Calculated properties

Q: What does DFT-r2SCAN give for V$_3$B$_4$ (Immm) (on the lattice of Mo3B4)?
A: The electronic DOS in a window of about ±0.2 eV centered on the Fermi energy is 0.467 states/eV per atom.